Computed values

HSE06 hybrid DFT run on LaSc3Se6 [P21/m] finished: calculated electronic band gap = 1.04 eV
HSE06 hybrid DFT run on ThFeAsN [P4/nmm] finished: calculated electronic band gap = 1.02 eV
HSE06 hybrid DFT run on SrSi4O9 [P-6c2] finished: calculated electronic band gap = 6.28 eV
HSE06 hybrid DFT run on MgHfBr6 [P-31c] finished: calculated electronic band gap = 4.30 eV